Calculations on trigonal LaTaSbO6 [#149] with DFT (PBEsol) yield a density of states N(E) averaged over approximately EF ± 0.2 eV of 0.466 states/eV per atom.

With PBEsol+DMFT, we obtain for trigonal Hf2VS2Se4 [#156] (lattice parameters set to Hf2TaS2Se4 values) a largest screened d-shell local moment in the paramagnetic phase of 1.120 μ_B, a largest instantaneous d-shell magnetic moment of 2.006 μ_B and an effective mass enhancement of 2.039.

Calculations on orthorhombic yttrium orthochromite (uniaxial strain ∥ [100]: +1.6%) with DFT (PBEsol) (remark: not the ground state) yield a magnetic moment per atom of 0.60 μB per atom.

Calculations on trigonal ZrMo2Se8 [#164] with rev-vdW-DF2 yield a volume of 28.9 A^3/atom.

Calculations on gray elemental selenium with DFT (LDA) (remark: doubtful: it relaxed to a cell whose proportions differ from the given one's by over 8%) yield a B0 of 41 GPa. In the lab, Se (P3121) shows a bulk modulus of 8.3 GPa (298 K).

With PET-MAD-S 1.6 (machine-learned potential), we obtain for rhombohedral Au4SrAs2 [#166] a lowest q = 0 optical phonon frequency ν_opt (minus sign if imaginary) of -40.04 cm^-1.

With GW (G₀W₀@HSE06), we obtain for chalcopyrite magnesium germanium diarsenide a calculated E_gap of 1.88 eV.

Calculations on tetragonal Co4Al3Si [#123] with DFT (r2SCAN) yield a lowest q = 0 optical phonon frequency ν_opt (minus sign if imaginary) of -56.80 cm^-1.

Calculations on trigonal Li3AcAs2 [#164] with r2SCAN+SOC yield a calculated lowest direct band-gap energy E_dir of 1.153 eV.

Calculations on A15 Nb3Ir (ε_biax = +2.4% in the (111) plane) with rMS-RPBEl yield a calculated E_gap of 0.00 eV. Measurements on unstrained Nb3Ir (A15, Pm-3n) find a band gap of 0 eV (a metal, no gap).

Calculations on MgLa3Ru [Pm-3m] (+1% biaxial strain in the (001) plane) with MS1 yield a density of states N(E) averaged over approximately EF ± 0.2 eV of 0.919 states/eV per atom, a strain energy per atom of 1.340 meV atom⁻¹ and a mean in-plane normal stress in the tension-positive convention of 0.806 GPa.

With DFT (r2SCAN), we obtain for orthorhombic Ba2SrY3Ag3Sn3 [#44] (under biaxial strain of +2% in the (100) plane, other dimensions fixed) a mean distance to the closest neighbouring atom of 3.321 Å, a shortest Sr–neighbor distance in the first coordination shell of 3.234 Å and a first-shell Sr bond distance (max.) of 3.372 Å.